4H-silicon carbide, fluorine at the carbon position paired with a fluorine interstitial (F_C–Fᵢ)
functional: HSE06
remark: shallow levels aren't counted
highest stable charge state: 2 e
most negative thermodynamically stable charge state: 0 e

cubic hafnium tungstate, oxygen-site vacancy (V_O), Wyckoff position 4a (0.48, 0.48, 0.48)
functional: HSE06
double donor level (2+/+) above Ev: 3.67 eV
double donor level (2+/+) below Ec: 1.77 eV
donor level (+/0) above Ev: 4.76 eV
donor level (+/0) below Ec: 0.68 eV

lanthanum tantalum oxynitride (LaTaON₂) in Fmmm, No. 69, (0 1 0) slab, La₂N₂ termination above O, from the bulk band edges
functional: HSE06
electron affinity (EA): 1.3 eV

β-NaFeO2-type magnesium tin nitride, cobalt at the tin position (Co_Sn)
functional: HSE06
donor level (+/0) above Ev: 0.49 eV
donor level (+/0) below Ec: 1.78 eV
acceptor level (0/-) above Ev: 1.25 eV
acceptor level (0/-) below Ec: 1.02 eV

BaSrPdZn in R3m
functional: r2SCAN+rVV10
calculated bandgap in the monolayer limit: 0.00 eV

AlSnSbO₆ in P-31c, No. 163, aluminum-site vacancy (V_Al)
functional: r2SCAN with HSE06 band edges
remark: further charges may be stable
photoluminescence linewidth at 300 K for recombination of a conduction-band electron with the defect in charge state 0: 0.50 eV

m-hafnia, sulfur at the oxygen position paired with an oxygen self-interstitial (S_O–Oᵢ)
functional: HSE06
remark: S_O–O_i(+4) has rearranged away from the named sites; S_O–O_i(+2) has rearranged away from the named sites
transition level (4+/2+) above Ev: 1.39 eV
transition level (4+/2+) below Ec: 4.30 eV

Fe₃Ni (10-11) surface in R-3m, No. 166, a half layer of FeNi termination above 2 Fe
functional: r2SCAN
half the trace of the surface stress tensor (tensile positive): 1.9 N/m

Ba₄HfO₆ (01-12) surface in R-3c, No. 167, O termination above 2 Ba, O, O, Ba and O, from the bulk band edges
functional: r2SCAN
electron affinity (EA): -0.7 eV

In3Se2 in Fdd2, (010) surface, ending in half a plane of In over Se
functional: r2SCAN+rVV10
half the trace of the surface stress tensor (tensile positive): 0.2 N/m

AgBS₂ (1 0 2) surface in I-42d, No. 122, S termination above Ag₂B₂S₂
functional: r2SCAN
E_surf: 0.3 J/m^2

LaZn2InAl in I-4m2, (001) surface, ending in half a plane of La over Zn
functional: r2SCAN
E_surf: 1.6 J/m^2